formula	symmetry	system	functional	formation energy of the defect with the Fermi level at mid-gap, under growth conditions that favour it [eV]
B4C	Cm	Fe substituting for B	the study of a defect (r2SCAN, against HSE06's band edges)	2.58